1. C replacing O in the Ti3AlC(001)/m-HfO2(001)/Ti3AlC(001) MIM stack, 3-fold Hf-coordinated site in m-HfO2, 9.2 Å from the electrode's outermost plane at interface 1, 7.5×10¹³ cm⁻²: HSE06 (remark: one site in one model; includes a wider rearrangement of the stack; a lone defect's would differ; run without spin; not checked against measurements) formation energy at the electrode's Fermi level (against graphite and O2 molecules) 6.06 eV
2. La in place of Zr in the a-ZrO2 stack between TiN(001) electrodes, with an added 5.2 O/nm², distance to the outermost electrode plane 2.7 Å, interface 1, neighbours: 1 N, 6 O, sheet density 8.6×10¹³ cm⁻²: PBEsol (remark: one site in one model; not checked against measurements) formation energy at the electrode's Fermi level (against double hcp La and hcp Zr) 0.08 eV